- GaIn5Cu2P4S4 (I-42m, no. 121): AM05 (remark: doubtful: it includes the strain energy of another functional's geometry) ΔH_mix relative to CuIn3P2S2 (P-4m2) and CuGa3P2S2 (P-4m2) 1.210 meV per atom